Simulation summary

At the r²SCAN level, Cu in Fm-3m (under a constant hydrostatic pressure of 8 GPa, in tension along [100], other stresses relaxed, stress and strain counted from the hydrostatic state) (remark: past the first instability in r2SCAN) shows a strain enthalpy at 25% tensile strain of 242.7 meV atom⁻¹, a strain enthalpy at 27.5% tensile strain of 289.5 meV atom⁻¹, a strain enthalpy at 30% tensile strain of 338.6 meV atom⁻¹, a strain enthalpy at 32.5% tensile strain of 389.5 meV atom⁻¹, a strain enthalpy at 35% tensile strain of 441.4 meV atom⁻¹ and a strain enthalpy at 37.5% tensile strain of 493.9 meV atom⁻¹.

At the r²SCAN level, cubic CoSi2 in Fm-3m (fluorite phase, relaxed tensile test along [111], constant confining pressure of 4 GPa, σ and ε referenced to the hydrostatically compressed crystal) (remark: the structure may change to another form before the highest stress) shows a strain enthalpy at 22.5% tensile strain of 291.1 meV atom⁻¹.

According to r²SCAN, cubic Al in Fm-3m (constant hydrostatic P = −2 GPa, (111)[11-2] shear, other σ_ij relaxed, stress and strain referenced to the state under P alone) (remark: past the first instability in r2SCAN) has an enthalpy of deformation (17.5% strain in shear) of 42.9 meV atom⁻¹, an enthalpy of deformation (19.2% strain in shear) of 49.3 meV atom⁻¹, an enthalpy of deformation (21% strain in shear) of 56.1 meV atom⁻¹ and an enthalpy of deformation (24.5% strain in shear) of 68.6 meV atom⁻¹.

According to r²SCAN, GaN in P63mc (wurtzite structure, under a constant hydrostatic pressure of 4 GPa, in tension along [0001], other stresses relaxed, stress and strain counted from the hydrostatic state) has a strain enthalpy at 15% tensile strain of 247.9 meV atom⁻¹, a strain enthalpy at 16.2% tensile strain of 280.9 meV atom⁻¹ and a strain enthalpy at 17.5% tensile strain of 312.8 meV atom⁻¹.